Simulation summary

formula & case & theory & remark & result \\
\hline
the reaction Ru(EtCp)2* → Ru(EtCp)* + (EtCp)* on Ru(0001) precovered with 0.6 (EtCp) per nm² & 1.59 nm² cell & optB88-vdW//rev-vdW-DF2 & the same calculation in rev-vdW-DF2 missed its lab check on clean surfaces' barriers; any barrier to entering the layer is left out; DFT didn't follow the whole path & transition-state energy referenced to the vapour-phase reactant 0.05 eV \\
the reaction CH3OH* → CH2OH* + H* on Ir(111) precovered with 3.9 F per nm² & 1.03 nm² cell & optB88-vdW//rev-vdW-DF2 & the same calculation in rev-vdW-DF2 missed its lab check on clean surfaces' barriers; any barrier to entering the layer is left out & transition-state energy referenced to the vapour-phase reactant -0.68 eV \\
the reaction Mo((CH3)3CN)2(N(CH3)2)2* → Mo(CH3C(CH2)(CH3)N)((CH3)3CN)(N(CH3)2)2* + H* on Mo(110) precovered with 14.3 Zn per nm² & 1.75 nm² cell & RPBE//rev-vdW-DF2 & - & transition-state energy referenced to the vapour-phase reactant 3.76 eV \\
loss of one H atom from adsorbed C2H6 to the Rh(111) surface, leaving C2H5* and H* & - & RPBE//rev-vdW-DF2 & - & transition-state energy referenced to the vapour-phase reactant 1.07 eV \\
Al(C2H5)3* dissociation to Al(C2H5)2* and C2H5* on the Al-terminated θ-CuAl2(001) surface at a precoverage of 4.1 C2H5 nm⁻² & in-plane cell area 1.46 nm² & RPBE//rev-vdW-DF2 & the layer rearranges into a higher form than its reference, and a lower one may exist; getting through the layer probably has a higher barrier & transition-state energy referenced to the vapour-phase reactant 2.05 eV \\
reaction HCl* → Cl* + H* on Si-terminated C54-TiSi2(111) precovered with 10.3 Cl per nm² & in-plane cell area 1.36 nm² & optB88-vdW//rev-vdW-DF2 & the same calculation in rev-vdW-DF2 missed its lab check on clean surfaces' barriers; the layer has a lower arrangement that the search missed; the surface itself rearranges; counts from the reactant's rearranged layer; may include a further rebuilding of the surface; the saddle is mainly another motion than the bond's breaking & transition-state energy referenced to the vapour-phase reactant 0.46 eV; transition-state destabilization relative to the clean surface, both energies referenced to the gas (positive = less stable) 0.61 eV \\
the reaction Si3H8* → SiH3SiHSiH3* + H* on Si-terminated tetragonal MoSi2(112) & - & RPBE//rev-vdW-DF2 & - & transition-state energy referenced to the vapour-phase reactant 0.70 eV \\
the reaction SiHI3* → SiHI2* + I* on Ru/Si-terminated CsCl-type RuSi(110) & - & RPBE//rev-vdW-DF2 & it probably has a faster way to split; DFT didn't follow the whole path & transition-state energy referenced to the vapour-phase reactant 0.46 eV \\